Calculated properties

[r2SCAN+rVV10] bare Ir(111), surface Ir atom (bonded to 9 Ir, and to N of the adsorbate; 0.1 Å above the adsorbate-free surface's top heavy atom; one of 2 alike) beside the adsorbed product of the step NH3 → NH2* + H* (NH3 dissociates at a bond to H), coverage 0.98 per nm² (remark: the product may have lower forms): length of the shortest iridium–iridium bond = 2.67 angstrom, d_max(Ir–Ir) = 2.78 angstrom, interatomic distance of the Ir-N bond (substrate to adsorbate) = 2.09 angstrom